Calculated properties

Formula & Symmetry & System & Theory & Remark & Result & observed \\
\hline
TlSbS2 (thallium antimony sulfide) & Pm, No. 6 & gap: HSE06, wavelength: 589, thickness: 500 & an independent-particle absorption spectrum (r²SCAN, shifted to HSE06's gap) & - & theoretical height of the onset of absorption above the band gap 0.18 eV; spread of the onset of absorption between polarisations 0.38 eV; absorption coefficient at 589 nm 21.85 per μm; limiting solar efficiency of a film 500 nm thick 25.3 %; refractive index at 589 nm 4.08; birefringence at 589 nm 1.375 & - \\
Cl1 Ga1 Te1 & Pnnm, No. 58 & - & r²SCAN+rVV10 & - & mean mass of the heavier carrier 0.47 mₑ & - \\
Ag3 Cl1 S1 & R3, No. 146 & - & r²SCAN+rVV10 with independent particles and r²SCAN+rVV10's gap, where absorption reaches 1 per μm & by direct transitions alone, 0.24 eV above the indirect gap & photon energy at which absorption reaches 1 per μm 1.25 eV & - \\
Ga2 Ti1 & I41/amd, No. 141 & - & r²SCAN+rVV10, for the best-conducting or the mean polarisation & above a zero of ε1 at 1.04 eV that is too damped to count & energy of the lowest plasmon for the best-conducting or the mean polarisation 15.49 eV & - \\
Al1 Sb1 Se1 Zn1 & Pmn21, No. 31 & - & HSE & - & energy above competing phases 18 meV/atom & - \\
clinopyroxene CaZnGe2O6 & - & - & r²SCAN & - & theoretical least direct gap 3.35 eV & - \\
Li1 O1 Rb1 & P4/nmm, No. 129 & - & HSE & - & theoretical least direct gap 3.29 eV & - \\
chalcopyrite beryllium silicon nitride & - & - & r²SCAN & - & formation energy -1.40 eV/atom & - \\
Ag1 F7 Sn1 & Cm, No. 8 & - & r²SCAN with independent particles and HSE06's gap & - & electronic permittivity by independent particles 2.76; spread of the onset of absorption between polarisations 0.07 eV; limiting solar efficiency of a film 500 nm thick 10.0 %; absorption coefficient at 589 nm 0.00 per μm & - \\
β-tin(II) sulfide & - & - & a calculation of masses (PBEsol's bands fitted to HSE06's, without spin-orbit coupling) & - & assured density-of-states mass of the electrons in HSE06 0.37 mₑ & - \\
Ba1 Bi1 & P4/mmm, No. 123 & - & r²SCAN+rVV10 & - & net magnetic moment 0.00 μB/atom & - \\
Zr2CuP2 & P63/mmc & wavelength: 633, thickness: 10 & GGA-PBEsol & - & yellowness b* 0.00; chroma C* 1; share of sunlight that a flat surface absorbs 43 %; transmittance of daylight through a film 10 nm thick 25 %; width of the hyperbolic range of photon energy 0.00 eV; contrast of the reflectance between polarisations at 633 nm 3 points & - \\
B4 Nb1 Sc1 & P6/mmm, No. 191 & - & r²SCAN & - & phonon-limited resistivity at 300 K along the best direction in r2SCAN 7.08 μΩ cm; ratio of the highest to the lowest resistivity by direction in r2SCAN 1.74; phonon-limited resistivity at 77 K by Ziman's formula 0.37 μΩ cm; rise of the phonon-limited resistivity with temperature at 300 K in r2SCAN 0.53 % per K; Drude lifetime of the electrons at 300 K in r2SCAN 30.2 fs; plasma energy in r2SCAN 4.43 eV & - \\
BiBr3 & Cmcm & - & HSE & - & theoretical least direct gap 2.01 eV & - \\
Al1 K1 Si1 & P4/nmm, No. 129 & - & GGA-PBEsol & - & phonon-limited resistivity at 300 K along the best direction 46.59 μΩ cm; ratio of the highest to the lowest resistivity by direction 229.89; phonon-limited resistivity at 77 K by Ziman's formula 8.91 μΩ cm; rise of the phonon-limited resistivity with temperature at 300 K 0.38 % per K; Drude lifetime of the electrons at 300 K 14.6 fs; plasma energy in PBEsol 2.19 eV & - \\
Ba1 Br3 Na1 & Pnma, No. 62 & - & PBE0 & - & band gap by PBE0 5.75 eV & - \\
As1 Be1 Hf1 & P63/mmc, No. 194 & - & r²SCAN & - & volume 14.7 Å³/atom & - \\
Bi2 Pd1 & Pa-3, No. 205 & - & GGA-PBEsol & - & logarithmic mean energy of the phonons that couple 6.9 meV; London penetration depth without defects 61 nm; coherence length without defects 1987 nm; product of λ and the phonons' mean square energy 40 meV² & - \\
Ge1 Te1 Th1 & I4/mmm, No. 139 & - & r²SCAN+D4 & - & density 8.81 g/cm³; energy above competing phases -90 meV/atom; states at Fermi level 0.20 per eV per atom & Ge1 Te1 Th1 (tetragonal): density = 8.97 g/cm³ (powder, X-ray density) \\
CaSnN2 & P63/mmc & - & the Wannier-Mott model (on r²SCAN's masses and permittivity) & - & radius of the exciton by the Wannier-Mott model 24.3 Å; binding energy of the exciton by the Wannier-Mott model 0.045 eV & - \\
Fe3 Ge1 & Fm-3m, No. 225 & - & r²SCAN & - & formation energy -0.01 eV/atom & - \\
Ca1 Ga1 H1 Sn1 & P3m1, No. 156 & - & r²SCAN with spin-orbit coupling & - & inversion energy by r2SCAN (negative if inverted) 1.08 eV & - \\
Dy1 F6 In2 Li1 & R3m, No. 160 & - & r²SCAN & - & density 5.42 g/cm³ & - \\
Bi2 Rb1 S4 Tl1 & P2/m, No. 10 & - & r²SCAN & - & hole mass in the heaviest direction 0.40 mₑ; holes' distance to the next band at their edge 1.34 eV; electrons' least distance to the next band, among the states near their edge 0.54 eV; holes' least distance to the next band, among the states near their edge 1.05 eV; distance from the electrons' edge to the other spin's 0.00 eV; distance from the holes' edge to the other spin's 0.00 eV & - \\
Ge1 La1 Ru2 Si1 & I4mm, No. 107 & - & r²SCAN & - & volume 18.3 Å³/atom & - \\
BaBeBP2 & Pmc21 & - & r²SCAN & - & least plasma energy over polarisations 1.96 eV; share of sunlight that a flat surface absorbs 72 %; plasmonic quality −ε1/ε2 at 633 nm 0.00; reflectance at 633 nm 15 %; transmittance of daylight through a film 10 nm thick 75 %; contrast of the reflectance between polarisations at 633 nm 5 points & - \\
H2 Ir1 La1 Ni1 & P-6m2, No. 187 & - & r²SCAN & - & formation energy -0.41 eV/atom & - \\
Na3PO4 & Cc & - & r²SCAN & - & formation energy -2.34 eV/atom & Na3PO4 (tetragonal, P-421c): formation enthalpy = -1917 kJ/mol (298 K) \\
TiO(SO4) (titanium(IV) oxysulfate) & Pnma, No. 62 & - & r²SCAN with independent particles and HSE06's gap & - & electronic permittivity by independent particles 3.43; Abbe number 17.2; spread of the onset of absorption between polarisations 0.43 eV; absorption coefficient at 589 nm 0.00 per μm & - \\
Ac2 Ba1 O5 Pt1 & P4/mbm, No. 127 & element: Ba & r²SCAN, harmonic & - & root-mean-square displacement of Ba along one axis at 298 K by r2SCAN 0.132 Å & - \\
As2 Ru2 Y1 & I4/mmm, No. 139 & - & r²SCAN+rVV10 & - & net magnetic moment 0.00 μB/atom & - \\
Cu1 P2 Sc1 Zn1 & P3m1, No. 156 & - & HSE & - & theoretical least direct gap 1.09 eV & - \\